Calculated properties

| crystal | symmetry | theory | formation energy from exact exchange plus RPA correlation (EXX+RPA) [eV atom⁻¹] | cohesive energy E_coh from ACFDT-RPA [eV atom⁻¹] |
|---|---|---|---|---|
| LiGe | P4/mmm | the RPA on formation and cohesion (on r2SCAN's orbitals) | -0.22 | 2.86 |